Formula; Space group; Theory; Remark; ΔH_f [eV atom⁻¹]
Ta3TiCN3; Pm; LDA; doubtful: it includes the strain energy of another functional's geometry; -1.49
Y-Cu-Mg compound YCuMg5; P4/mmm; PBEsol; -; -0.03